Relaxed structures from a DFT study of an adlayer of atomic Al on Al-terminated D023-ZrAl3(110)

They can include metastable forms and reference structures, such as a clean host or a free molecule. Learned potentials proposed many of the starting structures, and made any amorphous part.

A slab (Al67Zr18), relaxed in rev-vdW-DF2 with the first 48 atoms held:
85
Lattice="12.1265 0 0 -0.2084 12.1247 0 0 0 25" pbc="T T F"
Al 6.063 0 6
Al 0.993 1.01 6
Al 8.05 2.021 6
Al 2.979 3.031 6
Al 10.036 4.042 6
Al 4.966 5.052 6
Al -0.104 6.062 6
Al 6.952 7.073 6
Al 1.882 8.083 6
Al 8.938 9.094 6
Al 3.869 10.104 6
Al 10.925 11.114 6
Al 3.529 0.505 7.417
Zr 10.662 1.439 7.417
Zr 5.437 2.602 7.417
Al 0.444 3.537 7.417
Al 7.502 4.546 7.417
Zr 2.508 5.481 7.417
Zr 9.41 6.644 7.417
Al 4.416 7.579 7.417
Al 11.474 8.588 7.417
Zr 6.481 9.523 7.417
Zr 1.256 10.685 7.417
Al 8.389 11.62 7.417
Al 6.063 0 8.834
Al 0.993 1.01 8.834
Al 8.05 2.021 8.834
Al 2.979 3.031 8.834
Al 10.036 4.042 8.834
Al 4.966 5.052 8.834
Al -0.104 6.062 8.834
Al 6.952 7.073 8.834
Al 1.882 8.083 8.834
Al 8.938 9.094 8.834
Al 3.869 10.104 8.834
Al 10.925 11.114 8.834
Zr 3.451 0.581 10.25
Al 10.584 1.516 10.25
Al 5.515 2.525 10.25
Zr 0.522 3.46 10.25
Zr 7.423 4.623 10.25
Al 2.43 5.558 10.25
Al 9.488 6.567 10.25
Zr 4.495 7.502 10.25
Zr 11.396 8.665 10.25
Al 6.403 9.599 10.25
Al 1.334 10.608 10.25
Zr 8.467 11.543 10.25
Al 8.045 2.021 11.59
Al 10.036 4.046 11.59
Al -0.102 6.06 11.59
Al 1.883 8.084 11.611
Al 3.869 10.104 11.612
Al 5.857 12.123 11.59
Al 1.006 1.025 11.725
Al 2.962 3.028 11.728
Al 4.973 5.059 11.709
Al 6.945 7.065 11.71
Al 8.943 9.11 11.729
Al 10.911 11.101 11.724
Zr 10.646 1.455 13.048
Al 4.418 7.579 13
Zr 5.435 2.611 13.073
Zr 2.502 5.51 13.075
Zr 9.4 6.645 13.074
Zr 6.452 9.531 13.072
Zr 1.263 10.677 13.062
Al 3.458 0.576 13.428
Al 0.504 3.483 13.423
Al 7.414 4.632 13.44
Al 11.399 8.658 13.429
Al 8.445 11.562 13.423
Al 6.059 0.021 14.244
Al 8.049 2.034 14.244
Al 10.023 4.042 14.243
Al 12 6.066 14.244
Al 1.88 8.1 14.319
Al 3.852 10.101 14.322
Al 0.99 1.022 14.545
Al 10.913 11.117 14.544
Al 2.964 3.019 14.557
Al 4.944 5.075 14.584
Al 6.921 7.097 14.585
Al 8.949 9.108 14.558
Al 4.386 7.586 15.624

A slab (Al69Zr18), relaxed in rev-vdW-DF2 with the first 48 atoms held:
87
Lattice="12.1265 0 0 -0.2084 12.1247 0 0 0 25" pbc="T T F"
Al 6.063 0 6
Al 0.993 1.01 6
Al 8.05 2.021 6
Al 2.979 3.031 6
Al 10.036 4.042 6
Al 4.966 5.052 6
Al -0.104 6.062 6
Al 6.952 7.073 6
Al 1.882 8.083 6
Al 8.938 9.094 6
Al 3.869 10.104 6
Al 10.925 11.114 6
Al 3.529 0.505 7.417
Zr 10.662 1.439 7.417
Zr 5.437 2.602 7.417
Al 0.444 3.537 7.417
Al 7.502 4.546 7.417
Zr 2.508 5.481 7.417
Zr 9.41 6.644 7.417
Al 4.416 7.579 7.417
Al 11.474 8.588 7.417
Zr 6.481 9.523 7.417
Zr 1.256 10.685 7.417
Al 8.389 11.62 7.417
Al 6.063 0 8.834
Al 0.993 1.01 8.834
Al 8.05 2.021 8.834
Al 2.979 3.031 8.834
Al 10.036 4.042 8.834
Al 4.966 5.052 8.834
Al -0.104 6.062 8.834
Al 6.952 7.073 8.834
Al 1.882 8.083 8.834
Al 8.938 9.094 8.834
Al 3.869 10.104 8.834
Al 10.925 11.114 8.834
Zr 3.451 0.581 10.25
Al 10.584 1.516 10.25
Al 5.515 2.525 10.25
Zr 0.522 3.46 10.25
Zr 7.423 4.623 10.25
Al 2.43 5.558 10.25
Al 9.488 6.567 10.25
Zr 4.495 7.502 10.25
Zr 11.396 8.665 10.25
Al 6.403 9.599 10.25
Al 1.334 10.608 10.25
Zr 8.467 11.543 10.25
Al 8.052 2.018 11.6
Al 10.031 4.048 11.626
Al -0.103 6.061 11.643
Al 1.884 8.082 11.643
Al 3.862 10.108 11.625
Al 5.858 12.122 11.6
Al 1.005 1.01 11.72
Al 2.969 3.031 11.716
Al 4.966 5.063 11.716
Al 6.953 7.061 11.72
Al 8.934 9.106 11.717
Al 10.912 11.119 11.717
Al 0.463 3.524 13.019
Al 4.43 7.561 13.018
Al 11.439 8.623 13.024
Zr 10.661 1.46 13.095
Zr 5.423 2.616 13.098
Zr 2.481 5.508 13.095
Zr 9.426 6.649 13.102
Zr 6.46 9.524 13.095
Zr 1.251 10.67 13.101
Al 3.436 0.589 13.438
Al 7.416 4.638 13.438
Al 8.465 11.546 13.435
Al 6.055 0.019 14.258
Al 8.031 2.029 14.258
Al 10.035 4.049 14.338
Al 3.861 10.105 14.338
Al 12.011 6.068 14.423
Al 1.876 8.095 14.423
Al 0.978 1.041 14.597
Al 2.946 3.046 14.597
Al 4.951 5.086 14.598
Al 6.922 7.088 14.596
Al 8.962 9.089 14.596
Al 10.931 11.091 14.595
Al 0.425 3.545 15.665
Al 4.409 7.598 15.665
Al 11.469 8.592 15.677

A slab (Al69Zr18), relaxed in rev-vdW-DF2 with the first 48 atoms held:
87
Lattice="12.1265 0 0 -0.2084 12.1247 0 0 0 25" pbc="T T F"
Al 6.063 0 6
Al 0.993 1.01 6
Al 8.05 2.021 6
Al 2.979 3.031 6
Al 10.036 4.042 6
Al 4.966 5.052 6
Al -0.104 6.062 6
Al 6.952 7.073 6
Al 1.882 8.083 6
Al 8.938 9.094 6
Al 3.869 10.104 6
Al 10.925 11.114 6
Al 3.529 0.505 7.417
Zr 10.662 1.439 7.417
Zr 5.437 2.602 7.417
Al 0.444 3.537 7.417
Al 7.502 4.546 7.417
Zr 2.508 5.481 7.417
Zr 9.41 6.644 7.417
Al 4.416 7.579 7.417
Al 11.474 8.588 7.417
Zr 6.481 9.523 7.417
Zr 1.256 10.685 7.417
Al 8.389 11.62 7.417
Al 6.063 0 8.834
Al 0.993 1.01 8.834
Al 8.05 2.021 8.834
Al 2.979 3.031 8.834
Al 10.036 4.042 8.834
Al 4.966 5.052 8.834
Al -0.104 6.062 8.834
Al 6.952 7.073 8.834
Al 1.882 8.083 8.834
Al 8.938 9.094 8.834
Al 3.869 10.104 8.834
Al 10.925 11.114 8.834
Zr 3.451 0.581 10.25
Al 10.584 1.516 10.25
Al 5.515 2.525 10.25
Zr 0.522 3.46 10.25
Zr 7.423 4.623 10.25
Al 2.43 5.558 10.25
Al 9.488 6.567 10.25
Zr 4.495 7.502 10.25
Zr 11.396 8.665 10.25
Al 6.403 9.599 10.25
Al 1.334 10.608 10.25
Zr 8.467 11.543 10.25
Al 6.063 0.002 11.622
Al 8.048 2.021 11.623
Al 10.036 4.045 11.623
Al -0.105 6.063 11.624
Al 1.882 8.086 11.623
Al 3.868 10.104 11.622
Al 0.991 1.022 11.72
Al 2.969 3.034 11.721
Al 4.964 5.064 11.721
Al 6.941 7.075 11.721
Al 8.937 9.106 11.72
Al 10.914 11.117 11.721
Al 0.444 3.539 13.016
Al 4.416 7.581 13.015
Al 8.39 11.622 13.016
Zr 10.631 1.472 13.087
Zr 5.417 2.623 13.104
Zr 2.478 5.512 13.088
Zr 9.39 6.665 13.104
Zr 6.451 9.554 13.088
Zr 1.236 10.707 13.105
Al 3.429 0.605 13.443
Al 7.401 4.647 13.444
Al 11.375 8.688 13.443
Al 6.052 0.038 14.337
Al 8.014 2.035 14.337
Al 10.023 4.079 14.336
Al 11.987 6.076 14.338
Al 1.871 8.12 14.337
Al 3.833 10.119 14.336
Al 0.97 1.051 14.606
Al 2.942 3.055 14.605
Al 4.943 5.091 14.606
Al 6.914 7.097 14.605
Al 8.916 9.133 14.606
Al 10.887 11.139 14.607
Al 0.416 3.57 15.654
Al 4.387 7.61 15.654
Al 8.362 11.654 15.654

A slab (Al69Zr18), relaxed in rev-vdW-DF2 with the first 48 atoms held:
87
Lattice="12.1265 0 0 -0.2084 12.1247 0 0 0 25" pbc="T T F"
Al 6.063 0 6
Al 0.993 1.01 6
Al 8.05 2.021 6
Al 2.979 3.031 6
Al 10.036 4.042 6
Al 4.966 5.052 6
Al -0.104 6.062 6
Al 6.952 7.073 6
Al 1.882 8.083 6
Al 8.938 9.094 6
Al 3.869 10.104 6
Al 10.925 11.114 6
Al 3.529 0.505 7.417
Zr 10.662 1.439 7.417
Zr 5.437 2.602 7.417
Al 0.444 3.537 7.417
Al 7.502 4.546 7.417
Zr 2.508 5.481 7.417
Zr 9.41 6.644 7.417
Al 4.416 7.579 7.417
Al 11.474 8.588 7.417
Zr 6.481 9.523 7.417
Zr 1.256 10.685 7.417
Al 8.389 11.62 7.417
Al 6.063 0 8.834
Al 0.993 1.01 8.834
Al 8.05 2.021 8.834
Al 2.979 3.031 8.834
Al 10.036 4.042 8.834
Al 4.966 5.052 8.834
Al -0.104 6.062 8.834
Al 6.952 7.073 8.834
Al 1.882 8.083 8.834
Al 8.938 9.094 8.834
Al 3.869 10.104 8.834
Al 10.925 11.114 8.834
Zr 3.451 0.581 10.25
Al 10.584 1.516 10.25
Al 5.515 2.525 10.25
Zr 0.522 3.46 10.25
Zr 7.423 4.623 10.25
Al 2.43 5.558 10.25
Al 9.488 6.567 10.25
Zr 4.495 7.502 10.25
Zr 11.396 8.665 10.25
Al 6.403 9.599 10.25
Al 1.334 10.608 10.25
Zr 8.467 11.543 10.25
Al 8.048 2.018 11.612
Al 10.04 4.043 11.593
Al 12.021 6.058 11.594
Al 1.886 8.085 11.612
Al 3.871 10.114 11.621
Al 5.845 12.122 11.622
Al 1.001 1.025 11.733
Al 2.965 3.022 11.733
Al 4.968 5.058 11.713
Al 6.944 7.06 11.713
Al 8.951 9.101 11.712
Al 10.918 11.111 11.714
Al 4.417 7.562 13.04
Zr 6.463 9.54 13.027
Al 8.405 11.62 13.039
Zr 10.642 1.466 13.063
Zr 5.436 2.609 13.092
Zr 2.48 5.499 13.063
Zr 9.39 6.661 13.105
Zr 1.249 10.685 13.092
Al 3.459 0.573 13.428
Al 0.5 3.481 13.418
Al 7.412 4.632 13.407
Al 11.386 8.674 13.407
Al 6.063 0.048 14.337
Al 8.037 2.043 14.312
Al 10.021 4.062 14.257
Al 12.001 6.075 14.257
Al 1.859 8.094 14.311
Al 3.82 10.101 14.336
Al 0.993 1.029 14.568
Al 2.959 3.03 14.568
Al 4.945 5.113 14.576
Al 6.96 7.08 14.602
Al 8.931 9.084 14.601
Al 10.864 11.132 14.577
Al 4.519 7.695 15.708
Al 8.274 11.516 15.707
Al 6.224 9.775 15.991

A slab (Al69Zr18), relaxed in rev-vdW-DF2 with the first 48 atoms held:
87
Lattice="12.1265 0 0 -0.2084 12.1247 0 0 0 25" pbc="T T F"
Al 6.063 0 6
Al 0.993 1.01 6
Al 8.05 2.021 6
Al 2.979 3.031 6
Al 10.036 4.042 6
Al 4.966 5.052 6
Al -0.104 6.062 6
Al 6.952 7.073 6
Al 1.882 8.083 6
Al 8.938 9.094 6
Al 3.869 10.104 6
Al 10.925 11.114 6
Al 3.529 0.505 7.417
Zr 10.662 1.439 7.417
Zr 5.437 2.602 7.417
Al 0.444 3.537 7.417
Al 7.502 4.546 7.417
Zr 2.508 5.481 7.417
Zr 9.41 6.644 7.417
Al 4.416 7.579 7.417
Al 11.474 8.588 7.417
Zr 6.481 9.523 7.417
Zr 1.256 10.685 7.417
Al 8.389 11.62 7.417
Al 6.063 0 8.834
Al 0.993 1.01 8.834
Al 8.05 2.021 8.834
Al 2.979 3.031 8.834
Al 10.036 4.042 8.834
Al 4.966 5.052 8.834
Al -0.104 6.062 8.834
Al 6.952 7.073 8.834
Al 1.882 8.083 8.834
Al 8.938 9.094 8.834
Al 3.869 10.104 8.834
Al 10.925 11.114 8.834
Zr 3.451 0.581 10.25
Al 10.584 1.516 10.25
Al 5.515 2.525 10.25
Zr 0.522 3.46 10.25
Zr 7.423 4.623 10.25
Al 2.43 5.558 10.25
Al 9.488 6.567 10.25
Zr 4.495 7.502 10.25
Zr 11.396 8.665 10.25
Al 6.403 9.599 10.25
Al 1.334 10.608 10.25
Zr 8.467 11.543 10.25
Al 6.063 0.005 11.622
Al 8.046 2.022 11.6
Al 10.034 4.038 11.619
Al -0.095 6.059 11.62
Al 1.884 8.082 11.626
Al 3.862 10.105 11.64
Al 0.994 1.013 11.711
Al 2.971 3.037 11.712
Al 4.971 5.054 11.719
Al 6.946 7.067 11.714
Al 8.942 9.111 11.734
Al 10.916 11.106 11.735
Al 3.501 0.534 13.033
Al 0.455 3.535 13.025
Al 4.428 7.554 13.017
Zr 10.664 1.462 13.099
Zr 5.411 2.604 13.127
Zr 2.497 5.489 13.114
Zr 9.411 6.639 13.077
Zr 6.443 9.535 13.081
Zr 1.273 10.692 13.107
Al 7.407 4.636 13.435
Al 11.408 8.656 13.419
Al 8.447 11.557 13.423
Al 6.046 -0.001 14.331
Al 8.043 2.031 14.261
Al 10.027 4.062 14.325
Al 11.991 6.057 14.333
Al 1.892 8.099 14.341
Al 3.868 10.111 14.414
Al 0.995 1.02 14.639
Al 2.943 3.012 14.638
Al 4.967 5.108 14.603
Al 6.939 7.104 14.592
Al 8.944 9.094 14.561
Al 10.899 11.097 14.567
Al 3.55 0.46 15.694
Al 0.379 3.582 15.678
Al 4.426 7.616 15.664

A slab (Al72Zr18), relaxed in rev-vdW-DF2 with the first 48 atoms held:
90
Lattice="12.1265 0 0 -0.2084 12.1247 0 0 0 25" pbc="T T F"
Al 6.063 0 6
Al 0.993 1.01 6
Al 8.05 2.021 6
Al 2.979 3.031 6
Al 10.036 4.042 6
Al 4.966 5.052 6
Al -0.104 6.062 6
Al 6.952 7.073 6
Al 1.882 8.083 6
Al 8.938 9.094 6
Al 3.869 10.104 6
Al 10.925 11.114 6
Al 3.529 0.505 7.417
Zr 10.662 1.439 7.417
Zr 5.437 2.602 7.417
Al 0.444 3.537 7.417
Al 7.502 4.546 7.417
Zr 2.508 5.481 7.417
Zr 9.41 6.644 7.417
Al 4.416 7.579 7.417
Al 11.474 8.588 7.417
Zr 6.481 9.523 7.417
Zr 1.256 10.685 7.417
Al 8.389 11.62 7.417
Al 6.063 0 8.834
Al 0.993 1.01 8.834
Al 8.05 2.021 8.834
Al 2.979 3.031 8.834
Al 10.036 4.042 8.834
Al 4.966 5.052 8.834
Al -0.104 6.062 8.834
Al 6.952 7.073 8.834
Al 1.882 8.083 8.834
Al 8.938 9.094 8.834
Al 3.869 10.104 8.834
Al 10.925 11.114 8.834
Zr 3.451 0.581 10.25
Al 10.584 1.516 10.25
Al 5.515 2.525 10.25
Zr 0.522 3.46 10.25
Zr 7.423 4.623 10.25
Al 2.43 5.558 10.25
Al 9.488 6.567 10.25
Zr 4.495 7.502 10.25
Zr 11.396 8.665 10.25
Al 6.403 9.599 10.25
Al 1.334 10.608 10.25
Zr 8.467 11.543 10.25
Al 8.053 2.013 11.63
Al 10.044 4.039 11.63
Al -0.101 6.055 11.63
Al 1.89 8.08 11.63
Al 3.871 10.096 11.63
Al 5.863 12.122 11.63
Al 0.987 1.027 11.722
Al 2.963 3.037 11.722
Al 4.96 5.068 11.722
Al 6.935 7.078 11.722
Al 8.933 9.11 11.721
Al 10.908 11.12 11.722
Zr 5.457 2.582 12.947
Zr 9.43 6.623 12.947
Zr 1.277 10.665 12.947
Al 3.499 0.533 13.123
Zr 10.673 1.429 13.144
Al 7.472 4.575 13.123
Zr 2.519 5.471 13.144
Al 11.445 8.617 13.123
Zr 6.492 9.512 13.144
Al 0.512 3.47 13.448
Al 4.484 7.512 13.448
Al 8.457 11.553 13.448
Al 8.052 2.042 14.354
Al 10.014 4.039 14.355
Al -0.102 6.084 14.354
Al 1.86 8.08 14.355
Al 3.87 10.125 14.354
Al 5.833 12.122 14.354
Al 1.034 0.943 14.614
Al 3.048 2.991 14.614
Al 5.007 4.984 14.614
Al 7.021 7.032 14.614
Al 8.98 9.026 14.614
Al 10.994 11.074 14.614
Al 3.561 0.472 15.915
Al 5.635 2.408 15.929
Al 7.534 4.514 15.915
Al 9.607 6.449 15.929
Al 11.507 8.555 15.915
Al 1.454 10.491 15.929

A slab (Al72Zr18), relaxed in rev-vdW-DF2 with the first 48 atoms held:
90
Lattice="12.1265 0 0 -0.2084 12.1247 0 0 0 25" pbc="T T F"
Al 6.063 0 6
Al 0.993 1.01 6
Al 8.05 2.021 6
Al 2.979 3.031 6
Al 10.036 4.042 6
Al 4.966 5.052 6
Al -0.104 6.062 6
Al 6.952 7.073 6
Al 1.882 8.083 6
Al 8.938 9.094 6
Al 3.869 10.104 6
Al 10.925 11.114 6
Al 3.529 0.505 7.417
Zr 10.662 1.439 7.417
Zr 5.437 2.602 7.417
Al 0.444 3.537 7.417
Al 7.502 4.546 7.417
Zr 2.508 5.481 7.417
Zr 9.41 6.644 7.417
Al 4.416 7.579 7.417
Al 11.474 8.588 7.417
Zr 6.481 9.523 7.417
Zr 1.256 10.685 7.417
Al 8.389 11.62 7.417
Al 6.063 0 8.834
Al 0.993 1.01 8.834
Al 8.05 2.021 8.834
Al 2.979 3.031 8.834
Al 10.036 4.042 8.834
Al 4.966 5.052 8.834
Al -0.104 6.062 8.834
Al 6.952 7.073 8.834
Al 1.882 8.083 8.834
Al 8.938 9.094 8.834
Al 3.869 10.104 8.834
Al 10.925 11.114 8.834
Zr 3.451 0.581 10.25
Al 10.584 1.516 10.25
Al 5.515 2.525 10.25
Zr 0.522 3.46 10.25
Zr 7.423 4.623 10.25
Al 2.43 5.558 10.25
Al 9.488 6.567 10.25
Zr 4.495 7.502 10.25
Zr 11.396 8.665 10.25
Al 6.403 9.599 10.25
Al 1.334 10.608 10.25
Zr 8.467 11.543 10.25
Al 8.052 2.013 11.629
Al 10.043 4.039 11.629
Al -0.102 6.055 11.628
Al 1.889 8.08 11.628
Al 3.871 10.097 11.628
Al 5.862 12.122 11.628
Al 0.986 1.027 11.721
Al 2.963 3.037 11.721
Al 4.96 5.068 11.721
Al 6.935 7.079 11.721
Al 8.932 9.11 11.721
Al 10.908 11.121 11.721
Zr 5.457 2.582 12.946
Zr 9.43 6.623 12.947
Zr 1.276 10.665 12.946
Al 3.498 0.534 13.122
Zr 10.672 1.429 13.144
Al 7.471 4.576 13.122
Zr 2.519 5.471 13.143
Al 11.443 8.618 13.122
Zr 6.491 9.513 13.144
Al 0.511 3.471 13.451
Al 4.484 7.512 13.451
Al 8.456 11.554 13.451
Al 6.04 -0.001 14.351
Al 8.05 2.044 14.351
Al 10.013 4.04 14.351
Al -0.104 6.085 14.35
Al 1.858 8.082 14.35
Al 3.869 10.127 14.351
Al 1.034 0.942 14.617
Al 3.048 2.991 14.617
Al 5.006 4.983 14.617
Al 7.021 7.033 14.617
Al 8.978 9.026 14.618
Al 10.994 11.075 14.617
Al 3.558 0.474 15.914
Al 5.633 2.409 15.929
Al 7.533 4.516 15.914
Al 9.607 6.45 15.93
Al 11.504 8.558 15.915
Al 1.452 10.492 15.929

A slab (Al72Zr18), relaxed in rev-vdW-DF2 with the first 48 atoms held:
90
Lattice="12.1265 0 0 -0.2084 12.1247 0 0 0 25" pbc="T T F"
Al 6.063 0 6
Al 0.993 1.01 6
Al 8.05 2.021 6
Al 2.979 3.031 6
Al 10.036 4.042 6
Al 4.966 5.052 6
Al -0.104 6.062 6
Al 6.952 7.073 6
Al 1.882 8.083 6
Al 8.938 9.094 6
Al 3.869 10.104 6
Al 10.925 11.114 6
Al 3.529 0.505 7.417
Zr 10.662 1.439 7.417
Zr 5.437 2.602 7.417
Al 0.444 3.537 7.417
Al 7.502 4.546 7.417
Zr 2.508 5.481 7.417
Zr 9.41 6.644 7.417
Al 4.416 7.579 7.417
Al 11.474 8.588 7.417
Zr 6.481 9.523 7.417
Zr 1.256 10.685 7.417
Al 8.389 11.62 7.417
Al 6.063 0 8.834
Al 0.993 1.01 8.834
Al 8.05 2.021 8.834
Al 2.979 3.031 8.834
Al 10.036 4.042 8.834
Al 4.966 5.052 8.834
Al -0.104 6.062 8.834
Al 6.952 7.073 8.834
Al 1.882 8.083 8.834
Al 8.938 9.094 8.834
Al 3.869 10.104 8.834
Al 10.925 11.114 8.834
Zr 3.451 0.581 10.25
Al 10.584 1.516 10.25
Al 5.515 2.525 10.25
Zr 0.522 3.46 10.25
Zr 7.423 4.623 10.25
Al 2.43 5.558 10.25
Al 9.488 6.567 10.25
Zr 4.495 7.502 10.25
Zr 11.396 8.665 10.25
Al 6.403 9.599 10.25
Al 1.334 10.608 10.25
Zr 8.467 11.543 10.25
Al 6.057 0.006 11.617
Al 8.046 2.021 11.623
Al 10.038 4.029 11.635
Al -0.103 6.063 11.646
Al 1.893 8.09 11.642
Al 3.869 10.095 11.615
Al 0.982 1.023 11.694
Al 2.98 3.034 11.719
Al 4.961 5.061 11.732
Al 6.936 7.072 11.715
Al 8.948 9.098 11.725
Al 10.912 11.114 11.724
Al 0.453 3.518 13.042
Zr 9.425 6.586 13.02
Zr 1.296 10.7 12.989
Al 3.525 0.527 13.055
Zr 10.671 1.432 13.136
Zr 5.44 2.59 13.1
Al 7.464 4.549 13.059
Al 11.441 8.637 13.149
Zr 6.497 9.519 13.111
Zr 2.503 5.465 13.161
Al 4.481 7.512 13.416
Al 8.497 11.518 13.427
Al 8.061 2.001 14.34
Al 3.9 10.107 14.329
Al 5.877 12.102 14.327
Al 10.042 4.005 14.405
Al -0.092 6.084 14.411
Al 1.87 8.086 14.378
Al 0.945 1 14.635
Al 5.061 5.07 14.601
Al 6.968 7.112 14.597
Al 8.985 9.038 14.608
Al 10.984 11.063 14.611
Al 2.936 2.962 14.665
Al 3.393 0.298 15.728
Al 0.421 3.592 15.721
Al 7.686 4.728 15.731
Al 11.513 8.549 15.944
Al 9.738 6.526 15.963
Al 1.356 10.389 15.952

A slab (Al72Zr18), relaxed in rev-vdW-DF2 with the first 48 atoms held:
90
Lattice="12.1265 0 0 -0.2084 12.1247 0 0 0 25" pbc="T T F"
Al 6.063 0 6
Al 0.993 1.01 6
Al 8.05 2.021 6
Al 2.979 3.031 6
Al 10.036 4.042 6
Al 4.966 5.052 6
Al -0.104 6.062 6
Al 6.952 7.073 6
Al 1.882 8.083 6
Al 8.938 9.094 6
Al 3.869 10.104 6
Al 10.925 11.114 6
Al 3.529 0.505 7.417
Zr 10.662 1.439 7.417
Zr 5.437 2.602 7.417
Al 0.444 3.537 7.417
Al 7.502 4.546 7.417
Zr 2.508 5.481 7.417
Zr 9.41 6.644 7.417
Al 4.416 7.579 7.417
Al 11.474 8.588 7.417
Zr 6.481 9.523 7.417
Zr 1.256 10.685 7.417
Al 8.389 11.62 7.417
Al 6.063 0 8.834
Al 0.993 1.01 8.834
Al 8.05 2.021 8.834
Al 2.979 3.031 8.834
Al 10.036 4.042 8.834
Al 4.966 5.052 8.834
Al -0.104 6.062 8.834
Al 6.952 7.073 8.834
Al 1.882 8.083 8.834
Al 8.938 9.094 8.834
Al 3.869 10.104 8.834
Al 10.925 11.114 8.834
Zr 3.451 0.581 10.25
Al 10.584 1.516 10.25
Al 5.515 2.525 10.25
Zr 0.522 3.46 10.25
Zr 7.423 4.623 10.25
Al 2.43 5.558 10.25
Al 9.488 6.567 10.25
Zr 4.495 7.502 10.25
Zr 11.396 8.665 10.25
Al 6.403 9.599 10.25
Al 1.334 10.608 10.25
Zr 8.467 11.543 10.25
Al 6.073 0.009 11.631
Al 10.029 4.053 11.631
Al 12.012 6.048 11.623
Al 1.882 8.094 11.598
Al 3.86 10.104 11.597
Al 0.999 1.002 11.72
Al 8.031 2.014 11.666
Al 2.971 3.014 11.711
Al 4.981 5.045 11.721
Al 6.949 7.056 11.717
Al 8.957 9.093 11.694
Al 10.927 11.109 11.726
Al 3.514 0.471 13.027
Al 11.48 8.539 12.993
Zr 10.656 1.455 13.091
Zr 2.515 5.479 13.052
Zr 9.426 6.635 13.062
Zr 6.508 9.502 13.056
Zr 5.441 2.568 13.157
Al 7.481 4.574 13.241
Zr 1.249 10.635 13.153
Al 0.517 3.472 13.339
Al 4.51 7.51 13.322
Al 8.47 11.535 13.29
Al 0.038 6.023 14.34
Al 1.988 8.036 14.296
Al 3.921 10.052 14.285
Al 5.912 11.951 14.343
Al 8.113 1.887 14.424
Al 10.121 4.007 14.351
Al 1.049 1.053 14.588
Al 2.913 3.11 14.586
Al 4.869 5.138 14.592
Al 6.907 7.172 14.597
Al 8.997 9.129 14.591
Al 10.855 11.261 14.634
Al 3.769 0.797 15.615
Al 11.781 8.981 15.572
Al 6.56 3.603 15.858
Al 8.368 5.399 15.912
Al 10.383 6.866 16.146
Al 6.333 1.164 16.54

A slab (Al75Zr18), relaxed in rev-vdW-DF2 with the first 48 atoms held:
93
Lattice="12.1265 0 0 -0.2084 12.1247 0 0 0 25" pbc="T T F"
Al 6.063 0 6
Al 0.993 1.01 6
Al 8.05 2.021 6
Al 2.979 3.031 6
Al 10.036 4.042 6
Al 4.966 5.052 6
Al -0.104 6.062 6
Al 6.952 7.073 6
Al 1.882 8.083 6
Al 8.938 9.094 6
Al 3.869 10.104 6
Al 10.925 11.114 6
Al 3.529 0.505 7.417
Zr 10.662 1.439 7.417
Zr 5.437 2.602 7.417
Al 0.444 3.537 7.417
Al 7.502 4.546 7.417
Zr 2.508 5.481 7.417
Zr 9.41 6.644 7.417
Al 4.416 7.579 7.417
Al 11.474 8.588 7.417
Zr 6.481 9.523 7.417
Zr 1.256 10.685 7.417
Al 8.389 11.62 7.417
Al 6.063 0 8.834
Al 0.993 1.01 8.834
Al 8.05 2.021 8.834
Al 2.979 3.031 8.834
Al 10.036 4.042 8.834
Al 4.966 5.052 8.834
Al -0.104 6.062 8.834
Al 6.952 7.073 8.834
Al 1.882 8.083 8.834
Al 8.938 9.094 8.834
Al 3.869 10.104 8.834
Al 10.925 11.114 8.834
Zr 3.451 0.581 10.25
Al 10.584 1.516 10.25
Al 5.515 2.525 10.25
Zr 0.522 3.46 10.25
Zr 7.423 4.623 10.25
Al 2.43 5.558 10.25
Al 9.488 6.567 10.25
Zr 4.495 7.502 10.25
Zr 11.396 8.665 10.25
Al 6.403 9.599 10.25
Al 1.334 10.608 10.25
Zr 8.467 11.543 10.25
Al 6.067 0.01 11.577
Al 8.06 2.034 11.606
Al 10.044 4.045 11.569
Al 12.018 6.054 11.569
Al 1.869 8.072 11.606
Al 3.858 10.099 11.577
Al 1.003 1.012 11.716
Al 2.978 3.022 11.716
Al 4.959 5.05 11.702
Al 6.936 7.06 11.723
Al 8.951 9.111 11.724
Al 10.927 11.121 11.702
Zr 9.418 6.636 13.02
Zr 10.681 1.451 13.11
Zr 5.466 2.607 13.117
Zr 2.497 5.462 13.109
Zr 6.478 9.525 13.053
Zr 1.253 10.657 13.116
Al 0.513 3.47 13.17
Al 7.452 4.617 13.187
Al 11.404 8.637 13.188
Al 3.511 0.523 13.312
Al 4.475 7.532 13.289
Al 8.437 11.562 13.289
Al 10.021 4.049 14.205
Al 12.015 6.078 14.205
Al 3.919 10.106 14.237
Al 5.854 12.074 14.237
Al 8.058 1.859 14.294
Al 2.042 8.078 14.293
Al 1.091 0.968 14.59
Al 3.023 2.935 14.59
Al 4.949 5.137 14.593
Al 6.831 7.191 14.627
Al 8.816 9.212 14.629
Al 10.84 11.128 14.593
Al 6.599 3.467 15.791
Al 8.469 5.595 15.832
Al 10.443 7.606 15.833
Al 0.417 9.514 15.793
Al 11.589 2.554 15.907
Al 1.412 4.54 15.908
Al 9.085 2.968 16.636
Al 0.951 7.036 16.637
Al 10.976 5.106 16.695
